| crystal | symmetry | measured | functional | remark | result |
|---|---|---|---|---|---|
| vanadium sesquioxide | Pbcn | - | r2SCAN+U | the magnetic order is undecided | magnetic moment per atom 0.8 μB per atom |
| CeMnNi4 | F-43m | - | r2SCAN meta-GGA | - | heat of formation -0.3 eV/atom |
| Na2SiSe3 | Ama2 | - | r2SCAN meta-GGA | - | mean atomic volume 26 A^3/atom |
| CeCuSbF | P4/nmm | - | r2SCAN meta-GGA | - | theoretical density 7.37 g/cm^3; energy relative to the most stable decomposition products 73 meV per atom; cohesive energy Ec 4.72 eV/atom; density of states at the Fermi level 0.00 per eV per atom |
| CsTlY2S4 | P2/m | - | HSEsol | - | mean atomic volume 27 A^3/atom |
| RaThCl6 | Fdd2 | - | DFT (PBE) | - | theoretical density 2.82 g/cm^3; cohesive energy Ec 4.35 eV/atom |
| NiBi2 | C2/m | - | DFT (PBEsol) | - | theoretical density 11.44 g/cm^3; density of states at the Fermi level 0.47 per eV per atom |
| cadmium selenite | Pnma | CdSeO3 (amorphous): formation enthalpy = -574.6 kJ/mol, or -1.1911 eV/atom (298.15 K, reaction calorimetry) | DFT (PBE) | - | heat of formation -1.0 eV/atom |
| orthorhombic lanthanum yttrium oxide | Pnma | - | r2SCAN meta-GGA | - | theoretical density 6.00 g/cm^3; energy relative to the most stable decomposition products 16 meV per atom; cohesive energy Ec 7.08 eV/atom |
| HeCo2F6 | C2 | - | r2SCAN+U | - | theoretical density 3.55 g/cm^3; energy relative to the most stable decomposition products 21 meV per atom |
| AgCrF5 | C2/c | - | r2SCAN meta-GGA | - | magnetic moment per atom 0.3 μB per atom |
| Tl2Hg3S4 | C2 | - | r2SCAN+rVV10 | - | theoretical density 7.32 g/cm^3; energy relative to the most stable decomposition products 80 meV per atom; cohesive energy Ec 2.37 eV/atom |